[DFT-r2SCAN] PtSi₄Ti₃ [Pm, no. 6], V_Si⁰ center (site 3 of 4), supercell of 32 atoms: mean density of states in a window of roughly ±0.4 eV centred on EF = 0.549 states/eV per atom
[WC] C₄HfNbTa₂ [Pmm2, no. 25], Sn_Ta center (site 2 of 2), 1 out of 8: mean density of states in a window of roughly ±0.4 eV centred on EF = 0.296 states/eV per atom
[DFT-HSE06] GeLa₆Te₅ [C2/m, no. 12]: mean density of states in a window of roughly ±0.4 eV centred on EF = 0.436 states/eV per atom
[SCAN+rVV10] 1T-platinum(IV) selenide, Au_Pt center, 1 out of 9: mean density of states in a window of roughly ±0.4 eV centred on EF = 0.267 states/eV per atom